First-principles data

CaNb2O6 (calcium metaniobate) (#55), electrons as charge carriers by r2SCAN+SOC → Seebeck coefficient at 600 K (doping 1e+18 per cm³) -591 μV/K, Seebeck coefficient at 600 K (doping 1e+19 per cm³) -394 μV/K, Seebeck coefficient at 600 K (doping 1e+20 per cm³) -205 μV/K, Seebeck coefficient at 600 K (doping 1e+21 per cm³) -68 μV/K
GeAs4Se8 (F-43m), electrons by HSE06+SOC → Seebeck coefficient at 600 K (doping 1e+18 per cm³) -509 μV/K, Seebeck coefficient at 600 K (doping 1e+19 per cm³) -314 μV/K, Seebeck coefficient at 600 K (doping 1e+20 per cm³) -143 μV/K, Seebeck coefficient at 600 K (doping 1e+21 per cm³) -37 μV/K
SrZnTeO5 (C2/c), electrons by r2SCAN+SOC → Seebeck coefficient at 600 K (doping 1e+18 per cm³) -455 μV/K, Seebeck coefficient at 600 K (doping 1e+19 per cm³) -261 μV/K, Seebeck coefficient at 600 K (doping 1e+20 per cm³) -99 μV/K
STeZn2 (#115), electrons as charge carriers by HSE06+SOC → Seebeck coefficient at 600 K (doping 1e+18 per cm³) -367 μV/K, Seebeck coefficient at 600 K (doping 1e+19 per cm³) -182 μV/K, Seebeck coefficient at 600 K (doping 1e+20 per cm³) -59 μV/K
CH3NH3AsO2·H2O (#4), electrons as charge carriers by HSE06+SOC → Seebeck coefficient at 600 K (doping 1e+18 per cm³) -715 μV/K, Seebeck coefficient at 600 K (doping 1e+19 per cm³) -516 μV/K, Seebeck coefficient at 600 K (doping 1e+20 per cm³) -320 μV/K, Seebeck coefficient at 600 K (doping 1e+21 per cm³) -140 μV/K
HfMgO6Sc2 (#146), holes by HSE06+SOC (remark: The holes are so heavy that they may hop rather than move in bands, which the calculation assumes) → Seebeck coefficient at 600 K (doping 1e+18 per cm³) 874 μV/K, Seebeck coefficient at 600 K (doping 1e+19 per cm³) 675 μV/K, Seebeck coefficient at 600 K (doping 1e+20 per cm³) 477 μV/K, Seebeck coefficient at 600 K (doping 1e+21 per cm³) 280 μV/K
Ba3Bi2MgO9 (#164), electrons as charge carriers by r2SCAN+SOC (remark: The undoped crystal's own electrons and holes change the coefficient by 10 μV/K or more up to 10¹⁹ per cm³ at 300 K, up to 10¹⁹ at 600 K and up to 10²⁰ at 900 K, and the second set's often at heavier doping and lower temperature too. Those values hang on the overlap, and on giving electrons and holes the same relaxation time. r2SCAN can close a real gap. HSE06 gives these bands a gap of 0.74 eV) → Seebeck coefficient at 600 K (doping 1e+18 per cm³) -41 μV/K, Seebeck coefficient at 600 K (doping 1e+19 per cm³) -45 μV/K, Seebeck coefficient at 600 K (doping 1e+20 per cm³) -53 μV/K
fergusonite yttrium tantalate (#15), electrons as charge carriers by r2SCAN+SOC → Seebeck coefficient at 600 K (doping 1e+18 per cm³) -735 μV/K, Seebeck coefficient at 600 K (doping 1e+19 per cm³) -537 μV/K, Seebeck coefficient at 600 K (doping 1e+20 per cm³) -340 μV/K, Seebeck coefficient at 600 K (doping 1e+21 per cm³) -154 μV/K
high-temperature B3Ba3O9Y, holes by r2SCAN+SOC (remark: The holes are so heavy that they may hop rather than move in bands, which the calculation assumes) → Seebeck coefficient at 600 K (doping 1e+18 per cm³) 798 μV/K, Seebeck coefficient at 600 K (doping 1e+19 per cm³) 600 μV/K, Seebeck coefficient at 600 K (doping 1e+20 per cm³) 401 μV/K, Seebeck coefficient at 600 K (doping 1e+21 per cm³) 198 μV/K
2H-silicon carbide (#186), holes by r2SCAN+SOC → Seebeck coefficient at 600 K (doping 1e+18 per cm³) 678 μV/K, Seebeck coefficient at 600 K (doping 1e+19 per cm³) 480 μV/K, Seebeck coefficient at 600 K (doping 1e+20 per cm³) 285 μV/K, Seebeck coefficient at 600 K (doping 1e+21 per cm³) 117 μV/K
MoTeO6 (R-3), electrons by r2SCAN+SOC → Seebeck coefficient at 600 K (doping 1e+18 per cm³) -649 μV/K, Seebeck coefficient at 600 K (doping 1e+19 per cm³) -451 μV/K, Seebeck coefficient at 600 K (doping 1e+20 per cm³) -258 μV/K, Seebeck coefficient at 600 K (doping 1e+21 per cm³) -101 μV/K
RhV3O9 (C2/c), electrons by r2SCAN+SOC (remark: The undoped crystal's own electrons and holes change the coefficient by 10 μV/K or more up to 10¹⁹ per cm³ at 900 K, and the second set's often at heavier doping and lower temperature too. Those values hang on the gap, and on giving electrons and holes the same relaxation time. r2SCAN usually makes a gap too narrow. HSE06 gives these bands a gap of 2.19 eV) → Seebeck coefficient at 600 K (doping 1e+18 per cm³) -656 μV/K, Seebeck coefficient at 600 K (doping 1e+19 per cm³) -460 μV/K, Seebeck coefficient at 600 K (doping 1e+20 per cm³) -271 μV/K, Seebeck coefficient at 600 K (doping 1e+21 per cm³) -120 μV/K
GeAs2 (germanium diarsenide) (#55), electrons as charge carriers by HSE06+SOC → Seebeck coefficient at 600 K (doping 1e+18 per cm³) -535 μV/K, Seebeck coefficient at 600 K (doping 1e+19 per cm³) -344 μV/K, Seebeck coefficient at 600 K (doping 1e+20 per cm³) -187 μV/K, Seebeck coefficient at 600 K (doping 1e+21 per cm³) -81 μV/K
cubic double perovskite Ba2O6ScTa, holes by HSE06+SOC → Seebeck coefficient at 600 K (doping 1e+18 per cm³) 815 μV/K, Seebeck coefficient at 600 K (doping 1e+19 per cm³) 617 μV/K, Seebeck coefficient at 600 K (doping 1e+20 per cm³) 419 μV/K, Seebeck coefficient at 600 K (doping 1e+21 per cm³) 223 μV/K
Ge2O6Zr (#15), electrons as charge carriers by r2SCAN+SOC → Seebeck coefficient at 600 K (doping 1e+18 per cm³) -623 μV/K, Seebeck coefficient at 600 K (doping 1e+19 per cm³) -426 μV/K, Seebeck coefficient at 600 K (doping 1e+20 per cm³) -236 μV/K, Seebeck coefficient at 600 K (doping 1e+21 per cm³) -77 μV/K
BaSi2 (P4332), electrons by HSE06+SOC → Seebeck coefficient at 600 K (doping 1e+18 per cm³) 168 μV/K, Seebeck coefficient at 600 K (doping 1e+19 per cm³) -196 μV/K, Seebeck coefficient at 600 K (doping 1e+20 per cm³) -290 μV/K, Seebeck coefficient at 600 K (doping 1e+21 per cm³) -124 μV/K
Cu3SSe2TaTe (#8), holes by r2SCAN+SOC → Seebeck coefficient at 600 K (doping 1e+18 per cm³) 564 μV/K, Seebeck coefficient at 600 K (doping 1e+19 per cm³) 370 μV/K, Seebeck coefficient at 600 K (doping 1e+20 per cm³) 204 μV/K, Seebeck coefficient at 600 K (doping 1e+21 per cm³) 104 μV/K
As5Ba8F (#82), holes by r2SCAN+SOC (remark: The undoped crystal's own electrons and holes change the coefficient by 10 μV/K or more up to 10¹⁸ per cm³ at 900 K, and the second set's often at heavier doping and lower temperature too. Those values hang on the gap, and on giving electrons and holes the same relaxation time. r2SCAN usually makes a gap too narrow. HSE06 gives these bands a gap of 1.40 eV) → Seebeck coefficient at 600 K (doping 1e+18 per cm³) 629 μV/K, Seebeck coefficient at 600 K (doping 1e+19 per cm³) 431 μV/K, Seebeck coefficient at 600 K (doping 1e+20 per cm³) 241 μV/K, Seebeck coefficient at 600 K (doping 1e+21 per cm³) 87 μV/K
K3SbS4 (potassium thioantimonate) (#36), holes by HSE06+SOC → Seebeck coefficient at 600 K (doping 1e+18 per cm³) 726 μV/K, Seebeck coefficient at 600 K (doping 1e+19 per cm³) 528 μV/K, Seebeck coefficient at 600 K (doping 1e+20 per cm³) 332 μV/K, Seebeck coefficient at 600 K (doping 1e+21 per cm³) 151 μV/K
O10Sn4Ti (#2), electrons as charge carriers by r2SCAN+SOC → Seebeck coefficient at 600 K (doping 1e+18 per cm³) -680 μV/K, Seebeck coefficient at 600 K (doping 1e+19 per cm³) -482 μV/K, Seebeck coefficient at 600 K (doping 1e+20 per cm³) -286 μV/K, Seebeck coefficient at 600 K (doping 1e+21 per cm³) -101 μV/K
Mg2Nb2O7 (C2/m), electrons by r2SCAN+SOC → Seebeck coefficient at 600 K (doping 1e+18 per cm³) -700 μV/K, Seebeck coefficient at 600 K (doping 1e+19 per cm³) -502 μV/K, Seebeck coefficient at 600 K (doping 1e+20 per cm³) -306 μV/K, Seebeck coefficient at 600 K (doping 1e+21 per cm³) -127 μV/K
HfS2 (P63/mmc), holes by r2SCAN+SOC (remark: The undoped crystal's own electrons and holes change the coefficient by 10 μV/K or more up to 10¹⁸ per cm³ at 900 K, and the second set's often at heavier doping and lower temperature too. Those values hang on the gap, and on giving electrons and holes the same relaxation time. r2SCAN usually makes a gap too narrow. HSE06 gives these bands a gap of 1.82 eV) → Seebeck coefficient at 600 K (doping 1e+18 per cm³) 699 μV/K, Seebeck coefficient at 600 K (doping 1e+19 per cm³) 501 μV/K, Seebeck coefficient at 600 K (doping 1e+20 per cm³) 303 μV/K, Seebeck coefficient at 600 K (doping 1e+21 per cm³) 115 μV/K
Bi3InSe6 (#160), holes by HSE06+SOC → Seebeck coefficient at 600 K (doping 1e+18 per cm³) 101 μV/K, Seebeck coefficient at 600 K (doping 1e+19 per cm³) 260 μV/K, Seebeck coefficient at 600 K (doping 1e+20 per cm³) 122 μV/K, Seebeck coefficient at 600 K (doping 1e+21 per cm³) 92 μV/K
Ba3C3CoN3 (#176), electrons as charge carriers by r2SCAN+SOC (remark: The undoped crystal's own electrons and holes change the coefficient by 10 μV/K or more up to 10¹⁸ per cm³ at 600 K and up to 10¹⁹ at 900 K, and the second set's often at heavier doping and lower temperature too. Those values hang on the gap, and on giving electrons and holes the same relaxation time. r2SCAN usually makes a gap too narrow. HSE06 gives these bands a gap of 1.18 eV) → Seebeck coefficient at 600 K (doping 1e+18 per cm³) -570 μV/K, Seebeck coefficient at 600 K (doping 1e+19 per cm³) -386 μV/K, Seebeck coefficient at 600 K (doping 1e+20 per cm³) -198 μV/K, Seebeck coefficient at 600 K (doping 1e+21 per cm³) -69 μV/K